Calculated properties

Compound & Space group & System & Functional & Remark & Result \\
\hline
AgGaP2Se6 & P-31c & sheet, 2 layers & optPBE-vdW & - & electron affinity 5.00 eV \\
BiSnBa2O6 & Fm-3m & - & PBEsol & - & ΔEf -2.07 eV/atom \\
SbGaTe3 & P21/m & - & LDA & doubtful: it includes the strain energy of another functional's geometry & ΔEf -0.12 eV/atom \\
BaScCuSe3 & Cmcm & - & HSE06 & - & ΔEf -1.73 eV/atom \\
Mg3Ba(0001) surface & P63/mmc & 8.0 Å thick layer & HSE06 & - & computed band gap Eg 0.00 eV \\
Nb2Ge & I4/mcm & Zr dopant on a Nb site, 1/16 substitution & r2SCAN & - & density of states within about 0.4 eV of the Fermi energy 0.662 states/eV per atom \\
2H delafossite AlCuO2 & - & Ti dopant on an Al site, 1/18 substitution & HISS & doubtful & computed maximum gap around the Fermi energy 3.790 eV \\
HfZrIr6 & P4/mmm & V substituting for Zr, 1 in 4 & OFR2 & doubtful: it includes the strain energy of another functional's geometry & substitution energy E_sub 1.09 eV \\